Relaxed structures from a DFT study of these cases:
- interstitial H in NbSi2 (P6222)
- a neutral Nb vacancy in NbSi2 (P6222)
- H trapped at a vacancy of Nb in NbSi2 (P6222)
- a neutral Si vacancy in NbSi2 (P6222)
- H trapped at a vacancy of Si in NbSi2 (P6222)
- H migration by the interstitial mechanism in NbSi2 (P6222)

They can include metastable forms, forms that only their symmetry keeps from distorting, and reference structures, such as a clean host or a free molecule. Many lattices were held, and may come from another functional. Learned potentials proposed many of the starting structures, and made any amorphous part.

A supercell (1 H, 53 Nb and 108 Si atoms), relaxed in r2SCAN:
162
Lattice="0 0 13.1813 14.4181 0 0 -7.209 12.4864 0" pbc="T T T"
Si 5.943 0.665 1.09
Si 10.755 0.657 1.092
Nb -1.172 2.074 1.111
Nb 3.607 2.095 1.073
Nb 8.414 2.079 1.096
Si 1.272 3.495 1.103
Si 6.063 3.499 1.098
Si 10.893 3.495 1.102
Si -1.254 4.818 1.096
Si 3.542 4.824 1.103
Si 8.349 4.813 1.097
Nb 1.202 6.249 1.099
Nb 6.009 6.243 1.101
Nb 10.818 6.232 1.097
Si -1.139 7.664 1.095
Si 3.666 7.668 1.098
Si 8.477 7.656 1.099
Si -3.651 8.983 1.078
Si 1.126 8.987 1.1
Si 5.95 8.985 1.097
Nb -1.221 10.409 1.101
Nb 3.598 10.405 1.095
Nb 8.413 10.387 1.076
Si 1.256 11.829 1.093
Si 6.064 11.82 1.085
Si 1.297 0.637 1.176
Si -3.694 11.847 1.186
Si -4.79 9.541 3.248
Nb 7.188 0 3.296
Nb 12.03 0.002 3.292
Si 0.074 1.26 3.311
Si 4.734 1.26 3.277
Si 9.61 1.309 3.295
Si 2.404 2.834 3.292
Si 7.186 2.83 3.287
Si 12.036 2.83 3.302
Nb 9.612 4.15 3.295
Nb 0.002 4.166 3.292
Nb 4.804 4.172 3.3
Si -2.396 5.468 3.294
Si 2.404 5.463 3.294
Si 7.205 5.471 3.295
Si 0 7.008 3.296
Si 4.809 7.01 3.293
Si 9.611 6.98 3.293
Nb -2.405 8.308 3.288
Nb 2.404 8.331 3.295
Nb 7.218 8.32 3.298
Si -0.021 9.651 3.299
Si 4.825 9.655 3.288
Si -2.444 11.227 3.299
Si 2.401 11.177 3.293
Si 7.223 11.219 3.253
H -4.935 11.128 4.323
Si 3.541 0.679 5.449
Si 8.461 0.658 5.496
Si 13.25 0.684 5.497
Nb 1.204 2.085 5.519
Nb 5.981 2.072 5.479
Nb 10.807 2.079 5.492
Si -1.256 3.5 5.493
Si 3.539 3.498 5.488
Si 8.336 3.493 5.487
Si 1.264 4.826 5.488
Si 6.062 4.819 5.492
Si 10.873 4.814 5.493
Nb -1.202 6.244 5.49
Nb 3.607 6.25 5.489
Nb 8.409 6.231 5.491
Si -3.665 7.652 5.489
Si 1.143 7.669 5.49
Si 5.951 7.664 5.49
Si 8.465 8.944 5.512
Si -1.147 8.987 5.488
Si 3.679 8.991 5.486
Nb -3.636 10.399 5.484
Nb 1.201 10.407 5.489
Nb 6.042 10.418 5.477
Si -1.266 11.818 5.5
Si 3.549 11.826 5.493
Si -6.014 11.9 5.486
Si 1.143 0.669 7.713
Si 5.931 0.661 7.684
Si 10.75 0.657 7.69
Nb -1.201 2.085 7.698
Nb 3.61 2.086 7.697
Nb 8.406 2.079 7.688
Si 1.269 3.508 7.695
Si 6.065 3.496 7.683
Si 10.879 3.503 7.688
Si -1.26 4.822 7.689
Si 3.545 4.824 7.685
Si 8.345 4.814 7.688
Nb -3.601 6.242 7.688
Nb 1.202 6.247 7.687
Nb 6.007 6.243 7.687
Si -1.14 7.668 7.687
Si 3.67 7.671 7.687
Si 8.473 7.656 7.69
Si -3.674 8.988 7.685
Si 1.139 8.983 7.685
Si 5.954 8.99 7.681
Nb -1.2 10.408 7.693
Nb 3.614 10.408 7.685
Nb 8.406 10.408 7.681
Si -3.537 11.846 7.676
Si 1.264 11.827 7.688
Si 6.083 11.831 7.688
Nb 12.017 0.001 9.888
Si 0.006 1.316 9.89
Si 4.797 1.311 9.894
Si 9.613 1.317 9.886
Si 2.403 2.845 9.892
Si 7.208 2.847 9.882
Si 12.017 2.85 9.89
Nb 0.002 4.164 9.887
Nb 4.807 4.162 9.886
Nb 9.613 4.16 9.885
Si -2.401 5.475 9.886
Si 2.404 5.477 9.886
Si 7.21 5.475 9.884
Si 0 7.01 9.886
Si 4.807 7.011 9.884
Si 9.614 7.011 9.886
Nb -2.405 8.325 9.882
Nb 2.404 8.326 9.884
Nb 7.21 8.325 9.884
Si -4.805 9.645 9.884
Si 0 9.638 9.887
Si 4.808 9.639 9.882
Si -2.412 11.17 9.881
Si 2.404 11.168 9.884
Si 7.222 11.174 9.892
Nb -4.804 12.485 9.888
Nb -0.001 12.485 9.884
Si 3.668 0.642 12.096
Si 8.47 0.659 12.08
Si 13.295 0.659 12.088
Nb 1.201 2.078 12.086
Nb 6.008 2.083 12.076
Nb 10.823 2.076 12.084
Si -1.251 3.494 12.089
Si 3.544 3.503 12.078
Si 8.349 3.501 12.081
Si 1.264 4.822 12.086
Si 6.068 4.822 12.082
Si 10.878 4.815 12.081
Nb -1.2 6.241 12.081
Nb 3.608 6.246 12.081
Nb 8.412 6.238 12.08
Si -3.663 7.659 12.08
Si 1.142 7.667 12.081
Si 5.951 7.663 12.08
Si -1.147 8.988 12.082
Si 3.668 8.983 12.081
Si 8.476 8.982 12.076
Nb -3.601 10.407 12.082
Nb 1.195 10.407 12.082
Nb 6.011 10.402 12.076
Si -6.066 11.842 12.097
Si -1.278 11.827 12.085
Si 3.543 11.826 12.081

A supercell (1 H, 54 Nb and 107 Si atoms), relaxed in r2SCAN:
162
Lattice="0 0 13.1813 14.4181 0 0 -7.209 12.4864 0" pbc="T T T"
H 1.261 0.557 0.053
Si 5.941 0.647 1.101
Si 10.76 0.659 1.097
Nb 3.668 2.117 1.097
Nb 8.413 2.08 1.098
Nb 13.19 2.109 1.105
Si 1.255 3.392 1.114
Si 6.075 3.505 1.097
Si 10.894 3.502 1.106
Si -1.247 4.816 1.097
Si 3.529 4.816 1.097
Si 8.354 4.822 1.099
Nb -3.599 6.245 1.097
Nb 1.202 6.235 1.097
Nb 6.007 6.242 1.099
Si -1.136 7.667 1.098
Si 3.667 7.667 1.101
Si 8.479 7.672 1.098
Si -3.66 8.994 1.101
Si 1.137 8.98 1.098
Si 5.953 8.989 1.102
Nb -1.209 10.408 1.097
Nb 3.619 10.414 1.099
Nb 8.417 10.352 1.098
Si 1.266 11.826 1.097
Si -3.639 11.879 1.095
Si 6.105 11.851 1.113
Si 0.042 1.298 3.23
Si 4.809 1.307 3.299
Si 9.612 1.316 3.297
Si 2.378 2.782 3.27
Si 7.213 2.842 3.299
Si 12.024 2.837 3.31
Nb -0.001 4.164 3.3
Nb 4.804 4.155 3.288
Nb 9.611 4.163 3.297
Si -2.4 5.475 3.296
Si 2.401 5.462 3.294
Si 7.211 5.477 3.294
Si 0.002 7.006 3.297
Si 4.804 7.005 3.294
Si 9.612 7.004 3.295
Nb -2.401 8.316 3.296
Nb 2.401 8.319 3.296
Nb 7.208 8.324 3.297
Si -4.804 9.633 3.301
Si -0.004 9.639 3.294
Si 4.81 9.639 3.293
Si -2.416 11.182 3.278
Si 2.404 11.171 3.297
Si 7.227 11.209 3.252
Nb -4.802 12.467 3.334
Nb 0.006 12.482 3.298
Nb 4.794 12.483 3.301
Si 3.655 0.664 5.49
Si 8.47 0.659 5.495
Si 13.294 0.678 5.458
Nb 1.196 2.085 5.5
Nb 6.009 2.08 5.493
Nb 10.813 2.079 5.496
Si -1.259 3.502 5.494
Si 3.533 3.498 5.48
Si 8.35 3.502 5.494
Si 1.262 4.821 5.494
Si 6.063 4.818 5.491
Si 10.873 4.82 5.493
Nb -1.204 6.247 5.495
Nb 3.603 6.244 5.492
Nb 8.41 6.242 5.494
Si -3.668 7.665 5.491
Si 1.141 7.667 5.493
Si 5.946 7.666 5.492
Si -1.143 8.985 5.493
Si 3.665 8.985 5.49
Si 8.466 8.986 5.491
Nb -3.608 10.414 5.486
Nb 1.198 10.406 5.493
Nb 6.008 10.409 5.483
Si -6.075 11.832 5.494
Si -1.266 11.824 5.489
Si 3.546 11.826 5.497
Si 1.138 0.656 7.687
Si 5.944 0.657 7.689
Si 10.753 0.656 7.691
Nb -1.202 2.082 7.686
Nb 3.604 2.082 7.688
Nb 8.41 2.081 7.691
Si 1.264 3.504 7.693
Si 6.068 3.504 7.688
Si 10.877 3.506 7.691
Si -1.263 4.819 7.688
Si 3.541 4.817 7.687
Si 8.346 4.82 7.689
Nb -3.603 6.245 7.689
Nb 1.201 6.244 7.689
Nb 6.007 6.244 7.687
Si -1.138 7.669 7.689
Si 3.667 7.668 7.688
Si 8.473 7.668 7.687
Si -3.668 8.986 7.689
Si 1.139 8.982 7.69
Si 5.944 8.986 7.684
Nb -1.201 10.405 7.691
Nb 3.604 10.405 7.689
Nb 8.408 10.403 7.687
Si -3.542 11.83 7.687
Si 1.264 11.829 7.69
Si 6.063 11.833 7.678
Nb 7.209 -0.001 9.887
Nb 12.015 0.001 9.89
Si -0.007 1.303 9.885
Si 4.805 1.315 9.888
Si 9.612 1.315 9.887
Si 2.402 2.838 9.886
Si 7.207 2.849 9.887
Si 12.016 2.846 9.886
Nb 0 4.16 9.887
Nb 4.806 4.165 9.886
Nb 9.611 4.163 9.886
Si -2.404 5.478 9.887
Si 2.399 5.477 9.89
Si 7.208 5.48 9.885
Si 0 7.008 9.887
Si 4.805 7.01 9.885
Si 9.612 7.011 9.886
Nb -2.404 8.325 9.884
Nb 2.403 8.325 9.888
Nb 7.207 8.326 9.883
Si -4.807 9.642 9.884
Si 0 9.639 9.886
Si 4.807 9.643 9.89
Si -2.405 11.174 9.888
Si 2.404 11.172 9.889
Si 7.206 11.177 9.882
Nb -4.807 12.484 9.885
Si 3.655 0.682 12.087
Si 8.469 0.659 12.084
Si 13.273 0.679 12.103
Nb 1.199 2.069 12.06
Nb 6.009 2.082 12.087
Nb 10.817 2.08 12.082
Si -1.259 3.504 12.079
Si 3.542 3.509 12.08
Si 8.352 3.505 12.084
Si 1.264 4.802 12.096
Si 6.068 4.827 12.08
Si 10.874 4.819 12.085
Nb -1.205 6.246 12.084
Nb 3.602 6.249 12.083
Nb 8.415 6.241 12.082
Si -3.661 7.668 12.083
Si 1.14 7.662 12.085
Si 5.947 7.667 12.083
Si -1.141 8.985 12.081
Si 3.668 8.987 12.083
Si 8.471 8.972 12.075
Nb -3.615 10.414 12.085
Nb 1.198 10.405 12.082
Nb 6.021 10.408 12.089
Si -6.055 11.819 12.095
Si -1.269 11.829 12.085
Si 3.546 11.829 12.084

A supercell (1 H, 54 Nb and 107 Si atoms), relaxed in r2SCAN:
162
Lattice="0 0 13.1813 14.4181 0 0 -7.209 12.4864 0" pbc="T T T"
Si 5.93 0.652 1.098
Si 10.765 0.658 1.094
Nb 3.611 2.089 1.12
Nb 8.405 2.078 1.1
Nb 13.18 2.112 1.099
Si 1.238 3.417 1.097
Si 6.073 3.504 1.103
Si 10.887 3.502 1.103
Si -1.252 4.819 1.096
Si 3.531 4.816 1.099
Si 8.35 4.82 1.098
Nb -3.602 6.243 1.098
Nb 1.2 6.237 1.098
Nb 6.006 6.242 1.099
Si -1.137 7.667 1.099
Si 3.667 7.67 1.099
Si 8.476 7.677 1.09
Si -3.664 8.986 1.099
Si 1.138 8.98 1.098
Si 5.953 8.993 1.101
Nb -1.204 10.406 1.099
Nb 3.618 10.412 1.097
Nb 8.42 10.355 1.087
Si -3.606 11.824 1.089
Si 1.265 11.825 1.096
Si 6.142 11.874 1.092
H 2.046 1.049 1.696
Si 0.012 1.29 3.243
Si 7.232 11.212 3.246
Nb 2.409 0.017 3.305
Nb 7.212 0 3.294
Si 4.81 1.313 3.303
Si 9.614 1.314 3.294
Si 7.211 2.847 3.3
Si 12.02 2.838 3.308
Si 2.413 2.882 3.317
Nb 0.002 4.16 3.299
Nb 4.809 4.171 3.299
Nb 9.611 4.164 3.298
Si -2.4 5.475 3.296
Si 2.401 5.485 3.296
Si 7.212 5.481 3.297
Si 0 7.008 3.297
Si 4.809 7.013 3.296
Si 9.611 7.009 3.294
Nb -2.402 8.32 3.296
Nb 2.402 8.32 3.298
Nb 7.211 8.33 3.297
Si -4.807 9.643 3.3
Si -0.002 9.639 3.295
Si 4.81 9.644 3.291
Si -2.411 11.184 3.285
Si 2.402 11.17 3.297
Nb 4.794 12.48 3.296
Si 3.658 0.657 5.487
Si 8.47 0.658 5.493
Si 13.29 0.672 5.46
Nb 1.2 2.088 5.491
Nb 6.009 2.081 5.496
Nb 10.81 2.08 5.496
Si -1.259 3.498 5.491
Si 3.551 3.506 5.499
Si 8.352 3.502 5.495
Si 1.264 4.825 5.495
Si 6.071 4.822 5.495
Si 10.875 4.819 5.493
Nb -1.202 6.243 5.494
Nb 3.607 6.247 5.494
Nb 8.413 6.242 5.494
Si -3.664 7.664 5.492
Si 1.141 7.669 5.495
Si 5.951 7.668 5.493
Si -1.142 8.984 5.493
Si 3.668 8.988 5.489
Si 8.471 8.987 5.49
Nb -3.6 10.405 5.492
Nb 1.198 10.407 5.493
Nb 6.013 10.409 5.481
Si -6.07 11.83 5.486
Si -1.263 11.828 5.492
Si 3.545 11.826 5.493
Si 1.135 0.655 7.684
Si 5.942 0.66 7.694
Si 10.757 0.655 7.692
Nb 3.605 2.08 7.687
Nb 8.41 2.08 7.691
Nb 13.216 2.079 7.684
Si 1.267 3.504 7.69
Si 6.069 3.503 7.692
Si 10.879 3.503 7.692
Si -1.261 4.816 7.688
Si 3.542 4.822 7.693
Si 8.347 4.819 7.69
Nb -3.602 6.242 7.689
Nb 1.203 6.246 7.688
Nb 6.009 6.245 7.688
Si -1.136 7.665 7.69
Si 3.67 7.669 7.689
Si 8.475 7.667 7.686
Si -3.668 8.983 7.69
Si 1.14 8.982 7.69
Si 5.947 8.99 7.683
Nb -6.008 10.405 7.688
Nb -1.201 10.404 7.69
Nb 3.605 10.406 7.688
Si -3.542 11.828 7.684
Si 1.264 11.828 7.691
Si 6.071 11.826 7.688
Si 0.001 1.306 9.882
Si 4.793 1.306 9.898
Si 9.613 1.312 9.886
Si 2.401 2.834 9.888
Si 7.205 2.843 9.889
Si 12.017 2.838 9.886
Nb 0.006 4.154 9.892
Nb 4.804 4.161 9.891
Nb 9.612 4.16 9.886
Si -2.405 5.472 9.888
Si 2.399 5.476 9.891
Si 7.207 5.476 9.887
Si 0.001 7.005 9.887
Si 4.806 7.007 9.887
Si 9.61 7.007 9.886
Nb -2.403 8.32 9.884
Nb 2.402 8.319 9.887
Nb 7.206 8.322 9.881
Si -4.809 9.641 9.882
Si 0.001 9.637 9.886
Si 4.806 9.642 9.883
Si -2.404 11.171 9.884
Si 2.405 11.17 9.89
Si 7.231 11.175 9.919
Nb -4.806 12.475 9.875
Nb -0.002 12.484 9.89
Nb 4.809 12.484 9.895
Nb 1.188 2.094 12.047
Si 3.602 0.663 12.11
Si 8.468 0.658 12.085
Si 13.318 0.655 12.125
Nb 6.001 2.08 12.086
Nb 10.813 2.079 12.081
Si -1.264 3.504 12.077
Si 3.534 3.499 12.088
Si 8.349 3.499 12.084
Si 1.264 4.808 12.099
Si 6.065 4.821 12.084
Si 10.869 4.819 12.085
Nb -1.209 6.248 12.082
Nb 3.608 6.244 12.085
Nb 8.412 6.238 12.082
Si -3.666 7.663 12.08
Si 1.138 7.66 12.084
Si 5.949 7.665 12.082
Si -1.142 8.984 12.081
Si 3.665 8.982 12.081
Si 8.465 8.991 12.067
Nb -3.606 10.399 12.075
Nb 1.196 10.405 12.082
Nb 5.998 10.397 12.082
Si -1.279 11.83 12.084
Si 3.547 11.828 12.086
Si -6.065 11.876 12.149

A supercell (1 H, 54 Nb and 107 Si atoms), relaxed in r2SCAN:
162
Lattice="0 0 13.1813 14.4181 0 0 -7.209 12.4864 0" pbc="T T T"
H -6.047 12.233 0.556
Si 5.944 0.648 1.1
Si 10.761 0.66 1.098
Nb 3.669 2.117 1.101
Nb 8.414 2.08 1.099
Nb 13.193 2.105 1.104
Si 1.252 3.362 1.112
Si 6.076 3.506 1.097
Si 10.895 3.502 1.105
Si -1.247 4.817 1.097
Si 3.525 4.815 1.096
Si 8.356 4.822 1.098
Nb -3.603 6.247 1.099
Nb 1.2 6.235 1.1
Nb 6.008 6.243 1.097
Si -1.138 7.666 1.098
Si 3.666 7.663 1.102
Si 8.475 7.663 1.094
Si -3.662 8.99 1.096
Si 1.135 8.978 1.099
Si 5.947 8.984 1.101
Nb -5.999 10.403 1.092
Nb -1.209 10.408 1.096
Nb 3.611 10.408 1.101
Si 1.266 11.827 1.098
Si 6.066 11.833 1.115
Si -3.602 11.87 1.1
Si 0.047 1.303 3.233
Si 4.81 1.309 3.301
Si 9.613 1.315 3.298
Si 2.382 2.783 3.272
Si 7.214 2.841 3.3
Si 12.028 2.838 3.309
Nb 0.001 4.168 3.299
Nb 4.806 4.154 3.289
Nb 9.613 4.161 3.297
Si -2.399 5.477 3.295
Si 2.402 5.463 3.294
Si 7.212 5.477 3.294
Si 0.001 7.007 3.298
Si 4.805 7.002 3.294
Si 9.613 7.007 3.296
Nb -2.403 8.319 3.295
Nb 2.401 8.318 3.297
Nb 7.209 8.325 3.292
Si -4.807 9.643 3.294
Si -0.002 9.64 3.295
Si 4.809 9.637 3.293
Si -2.409 11.176 3.286
Si 2.404 11.173 3.3
Si 7.221 11.207 3.266
Nb -4.804 12.468 3.33
Nb 0.006 12.483 3.3
Nb 4.794 12.482 3.304
Si 3.656 0.663 5.49
Si 8.471 0.659 5.497
Si 13.297 0.68 5.458
Nb 1.202 2.084 5.503
Nb 6.01 2.08 5.494
Nb 10.813 2.08 5.497
Si -1.257 3.503 5.493
Si 3.534 3.499 5.48
Si 8.352 3.502 5.494
Si 1.266 4.82 5.492
Si 6.065 4.818 5.491
Si 10.876 4.82 5.492
Nb -1.203 6.245 5.495
Nb 3.604 6.245 5.491
Nb 8.412 6.242 5.492
Si -3.666 7.666 5.492
Si 1.142 7.666 5.494
Si 5.948 7.666 5.489
Si -1.143 8.985 5.494
Si 3.666 8.985 5.491
Si 8.468 8.985 5.487
Nb -3.607 10.413 5.486
Nb 1.199 10.406 5.495
Nb 6.007 10.41 5.484
Si -6.073 11.832 5.494
Si -1.263 11.826 5.494
Si 3.546 11.827 5.499
Si 1.135 0.654 7.688
Si 5.945 0.66 7.694
Si 10.758 0.656 7.697
Nb 3.606 2.081 7.687
Nb 8.412 2.08 7.693
Nb 13.215 2.081 7.686
Si 1.267 3.506 7.691
Si 6.069 3.503 7.689
Si 10.879 3.505 7.692
Si -1.26 4.82 7.688
Si 3.544 4.819 7.687
Si 8.349 4.819 7.69
Nb -3.601 6.245 7.689
Nb 1.203 6.245 7.687
Nb 6.009 6.244 7.686
Si -1.137 7.666 7.69
Si 3.668 7.666 7.688
Si 8.474 7.668 7.686
Si -3.664 8.986 7.689
Si 1.14 8.982 7.691
Si 5.946 8.983 7.683
Nb -1.2 10.405 7.692
Nb 3.605 10.405 7.69
Nb 8.411 10.402 7.684
Si -3.541 11.83 7.685
Si 1.265 11.828 7.692
Si 6.066 11.834 7.682
Nb 7.21 0.001 9.889
Si -0.002 1.312 9.875
Si 4.796 1.309 9.899
Si 9.615 1.314 9.889
Si 2.406 2.842 9.882
Si 7.206 2.845 9.889
Si 12.017 2.84 9.888
Nb 0.008 4.155 9.892
Nb 4.809 4.165 9.886
Nb 9.614 4.161 9.888
Si -2.403 5.473 9.889
Si 2.399 5.477 9.89
Si 7.21 5.478 9.885
Si 0.001 7.007 9.887
Si 4.807 7.006 9.884
Si 9.613 7.01 9.886
Nb -2.403 8.324 9.885
Nb 2.404 8.322 9.888
Nb 7.208 8.325 9.884
Si -4.803 9.643 9.882
Si 0.001 9.639 9.888
Si 4.807 9.641 9.884
Si -2.405 11.176 9.888
Si 2.406 11.171 9.891
Si 7.209 11.163 9.878
Nb -4.808 12.483 9.877
Nb 4.812 12.483 9.901
Nb 1.19 2.101 12.024
Si 3.601 0.676 12.109
Si 8.47 0.657 12.087
Si 13.335 0.65 12.128
Nb 6.002 2.082 12.089
Nb 10.816 2.078 12.085
Si -1.26 3.502 12.08
Si 3.538 3.509 12.078
Si 8.354 3.502 12.085
Si 1.267 4.803 12.103
Si 6.066 4.827 12.079
Si 10.874 4.82 12.086
Nb -1.202 6.245 12.082
Nb 3.605 6.25 12.082
Nb 8.412 6.242 12.082
Si -3.661 7.665 12.083
Si 1.141 7.66 12.086
Si 5.947 7.665 12.083
Si -1.142 8.984 12.081
Si 3.663 8.982 12.086
Si 8.474 8.992 12.075
Nb -3.598 10.402 12.081
Nb 1.199 10.404 12.084
Nb 6.009 10.398 12.083
Si -6.088 11.844 12.081
Si -1.27 11.831 12.083
Si 3.549 11.828 12.088
